Simulation summary

monoclinic Ag8In2Sn(001) slab [No. 12], film thickness 12.7 Å by MGGAC -> WF 4.31 eV